Q: What does r2SCAN+rVV10 give for HF/hydroxylated m-HfO2(001), θ(HF) = 5.7 nm⁻², bridging OH before adsorption 7.6 nm⁻² (1.05 nm² cell) (remark: a rebuilt layer, which a real surface needn't reach)?
A: The back bonds broken per computational cell is 2.

Q: What does DFT (r2SCAN) give for a vacancy of Mg next to a vacancy of O in MgO [Fm-3m] (charge 0)?
A: The Bader partial charge q on one oxygen atom lying 3.7 Å from the defect center is -1.67 e and the Bader partial charge q on one magnesium atom lying 5.3 Å from the defect center is 1.66 e.

Task: estimate the rev-vdW-DF2 result for SiClI3(ads) → SiI3(ads) + Cl(ads) on Ni-terminated δ-Ni2Si(100) (axes b < a < c) (remark: not checked against measurements).
Answer: reaction energy for separately adsorbed reactants and products -1.47 eV

Q: What does rev-vdW-DF2//r2SCAN+rVV10 give for the reaction Si-H* + Si2H6 → Si-SiH2(SiH3)* + H2 on Si(110) surface with each topmost Si atom capped by one hydrogen atom (1.25 nm² cell) (remark: not checked against measurements)?
A: The energy of the adsorbed products relative to the separated reactants is -0.27 eV, the E(separated products) − E(separated reactants) is -0.22 eV and the E_des of the gaseous product is 0.05 eV.

Q: What does ωB97M-V//ωB97X-D3(BJ) give for the dissociation of PHF into PF and H in the gas phase (remark: not checked against measurements)?
A: The BDE at 0 K is 3.11 eV.

Q: What does DFT (r2SCAN) give for an O atom (bonded to 2 In and 2 Zn; 3.34 Å from the defect) at interstitial H (charge -1; as a hydroxyl; nearest metals Zn at 2.5 Å, In at 2.6 Å, In at 2.7 Å, In at 3.4 Å and In at 3.6 Å) in non-crystalline In–Ga–Zn oxide with [In]:[Ga]:[Zn] = 10:1:1 (remark: not checked against measurements; a learned potential made the glass; it may ionize in a larger cell; metals trap two of the electrons, and in HSE06 such forms are almost never as stable as charge +1; includes a lasting rearrangement of the glass; without the cell's charged background, about 0.2 eV higher per unit of positive charge; with the core hole its sign may differ)?
A: The O 1s XPS binding energy shift (initial-state approximation) referenced to the mean of all O sites in the defect-free film is -0.25 eV and the initial-state oxygen 1s core-electron binding energy minus that of the same atom without the defect is -0.01 eV.

Q: What does LAK on r2SCAN geometries give for a Ga atom (neighbours O at 1.77, 1.80, 1.87 and 1.88 Å; nearest metal In at 2.94 Å; 2.42 Å from the defect) at interstitial H (charge +1; as a hydroxyl; nearest metals Ga at 2.4 Å, Ga at 2.6 Å, In at 2.7 Å, In at 2.8 Å and Ga at 2.9 Å) in InGaZnO4 (amorphous, quench rate = 270 K/ps) (remark: such values missed their lab check; a learned potential made the glass; the sign means little, as η is near 1)?
A: The gallium-71 quadrupolar coupling C_Q is -19.8 MHz and the EFG asymmetry parameter η is 0.87.

Task: estimate the a collision-limit estimate on ωB97M-V//PBE0-D3(BJ) result for the gas-phase reaction CuCl(NCMe) → CuCl + MeCN (NCMe: acetonitrile) (remark: not checked against measurements; unsure, as CCSD(T) disagrees).
Answer: upper limit of log10 k∞ (k∞ in s⁻¹) at 200 °C 0.0, upper limit of log10 k∞ (k∞ in s⁻¹) at 300 °C 3.0 and upper limit of log10 k∞ (k∞ in s⁻¹) at 400 °C 5.2

Q: What does PBEsol on r2SCAN geometries give for Au on Co's site in CoSi2 [Fm-3m] (rich limits set by the pure elements or spontaneous vacancies, ignoring other compounds) (remark: not checked against measurements)?
A: The solution energy of Au under Co-rich conditions, relative to bulk Au is 1.96 eV and the solution energy of Au under Si-rich conditions, relative to bulk Au is 0.22 eV.

Task: estimate the ωB97M-V//ωB97X-D3(BJ) result for the gas-phase formation of RhClF5 and AlCl2F from RhF6 and AlCl3 via ligand exchange (remark: not checked against measurements; a lower saddle may exist).
Answer: transition-state enthalpy at 298 K (relative to the separated reactants, quartet path, step 1 of 2) -253.1 kJ/mol

Task: estimate the hybrid DFT (HSE06) result for a Ge_Mg center in Al2MgO4 spinel.
Answer: minimum Ge–O interatomic distance in charge state +2 1.77 Å, off-center displacement of Ge (charge state +2) 0.00 Å, minimum Ge–O interatomic distance in charge state 0 2.06 Å and off-center displacement of Ge (charge state 0) 0.02 Å

Task: estimate the LAK on r2SCAN geometries result for an O atom (bonded to 1 Ga and 3 Zn; 2.97 Å from the defect) at an O vacancy holding one H (charge +1; as H on metal; the missing O was bonded to 1 Ga and 3 Zn; nearest metals Zn at 1.8 Å, Zn at 1.9 Å, Zn at 2.3 Å, Ga at 2.8 Å and Zn at 3.3 Å) in non-crystalline In–Ga–Zn oxide with [In]:[Ga]:[Zn] = 1:3:6 (remark: such values missed their lab check; a learned potential made the glass).
Answer: ¹⁷O C_Q 3.08 MHz

Task: estimate the DFT (r2SCAN) result for Zn on Al's site near the interface of amorphous Al2O3 on amorphous InGaZn4O7 (0.4 Å into the amorphous InGaZn4O7 from interface 1, at a site bonded to 5 O) (remark: one site in one model; the glass itself may hold the carrier; the same calculation in HSE06 missed its lab check).
Answer: 0/-1 CTL referenced to the VBM of amorphous InGaZn4O7 0.05 eV

Task: estimate the HSE06-D3//r2SCAN+rVV10 result for CoCp(CO)2 adsorbed on amorphous Si3N4 with 4.3 NH2 and 4.3 NH per nm² (coverage 0.86 per nm², intact) (remark: not checked against measurements; one small patch, and a learned potential made the glass; the surface is metastable, as it has a lower form).
Answer: adsorption energy (negative if bound) -0.81 eV

Task: estimate the r2SCAN+rVV10//rev-vdW-DF2 result for Co(Me-amd)2 adsorbed on Al/Co-terminated CoAl(110) (Me-amd: N,N'-dimethylacetamidinate) (remark: the same calculation in rev-vdW-DF2 missed its lab check on binding energies; may be bound too weakly, as this method favours another spin; the slab's lower magnetic state isn't used).
Answer: Gibbs free energy change on adsorption (harmonic) at 200 °C and 10 Pa -1.88 eV, Gibbs free energy change on adsorption (harmonic) at 300 °C and 10 Pa -1.47 eV and Gibbs free energy change on adsorption (harmonic) at 400 °C and 10 Pa -1.06 eV

Q: What does PBE0-D3(BJ) give for the gas-phase reaction Zn(iPr-fmd)2 → Zn(iPr-fmd) + iPr-fmd (iPr-fmd: N,N'-diisopropylformamidinato)?
A: The initial-state Zn-N bond length for the ligand that is lost is 2.033 Å, the total Mayer-Wiberg bond order to the leaving ligand is 0.49, the net Bader charge on the leaving group in the reactant is -0.61 e and the D_e (frozen fragment geometries) is 387 kJ/mol.

Q: What does DFT (PBEsol) give for a Te_As center in ZB GaAs (charge +1)?
A: The Te–Ga distance to the 4 nearest Ga neighbors is 2.68 Å and the k_stretch(Te–Ga) for the 4 nearest Ga atoms is 4.0 eV/Å².

Q: What does rev-vdW-DF2 give for the formation of adsorbed cyclopentadiene and H* from cyclo[CH2CH2CHCHCH]* on Pt(111) (remark: this method missed its lab check)?
A: The activation energy (E_a) relative to the adsorbed reactant state is 0.69 eV.

Q: What does r2SCAN+rVV10 with PBEsol's Born charges and ε∞ give for rutile TiO2 ((111) film strained 25% of the way to the lattice of WO2, space group C2/c, the ideal rutile cell's axes a ≤ b, single domain at 0 K and fixed strain) (remark: this method missed its lab check; undoped rutile TiO2 comes out much too soft)?
A: The avg. static dielectric constant κ is 215, the out-of-plane static κ is 235, the static dielectric constant ε_0 in the a direction is 160, the b-axis static k value is 160 and the static permittivity ε_c is 327.

Task: estimate the DFT (PBEsol) result for lanthanum-doped wurtzite AlN (8.33% of cation sites) ((0001) film at +1% biaxial strain, one quasi-random Al44La4N48 cell) (remark: not checked against measurements).
Answer: static dielectric tensor component ε_11 = ε_22 at constant strain (3 ∥ c) 10.21 and ε_∥(0) for E ∥ c at fixed strain 12.37

Q: What does ωB97M-V//r2SCAN+rVV10 give for the reaction Ti(hfac)2* + Hhfac(g) → Ti(hfac)3* + H* (on O) at a top Ti atom (originally bonded to 5 O) on bare anatase TiO2(101) (1.55 nm² cell) (remark: not checked against measurements; a state may be metastable; crowded by its periodic images; the last uptake includes an O atom's return to its site)?
A: The ligand uptake energy (negative = exothermic) is -1.22 eV.

Task: estimate the PBE0-D3(BJ) on r2SCAN+rVV10 geometries result for the reaction Si-O + NH3 → Si-NH2 + H-O of one molecule with one Si-O bond in porous low-k organosilicate glass (SiCOH) with two methyl groups per three Si atoms (simulated as Si27C18O45H54) (at one 1.62 Å bond picked as typical, with the attacked Si bonded to 3 O and 1 C, and the leaving O to 2 Si at an angle of 152° to the bond) (remark: the same calculation in r2SCAN+rVV10 missed its lab check on reaction energies; the glass is a bond-switching model).
Answer: energy of reaction from the separated gas molecule and glass, negative when energetically favored 0.53 eV

Task: estimate the HSE06 on r2SCAN geometries result for an O atom (bonded to 2 In and 1 Ga; 3.08 Å from the defect) at an O vacancy (charge +2; the missing O was bonded to 1 In and 2 Ga; nearest metals In at 1.8 Å, Ga at 1.9 Å, Ga at 2.2 Å, Ga at 3.5 Å and Zn at 3.7 Å) in non-crystalline In–Ga–Zn oxide with [In]:[Ga]:[Zn] = 1:2:1 (remark: such values missed their lab check; a learned potential made the glass; includes a lasting rearrangement of the glass).
Answer: ¹⁷O C_Q 3.73 MHz

Q: What does DFT (PBEsol) give for (Mg, Sb) co-doped anatase TiO2 (1 Mg_Ti + 2 Sb_Ti in 8 f.u.) (lowest arrangement found, stress-free, space group P2, the ideal anatase cell's axes a ≤ b) (remark: the same calculation in PBEsol on the r2SCAN+rVV10 structure missed its lab check)?
A: The electronic contribution to the permittivity along a is 5.37, the high-frequency relative permittivity ε_∞ in the b direction is 5.37 and the high-frequency relative permittivity parallel to the c axis is 5.17.